First-principles data

Compound	Symmetry	Theory	Y–neighbour distance averaged over the 4 closest atoms [Å]
LaYO4	P1	HSE06	2.237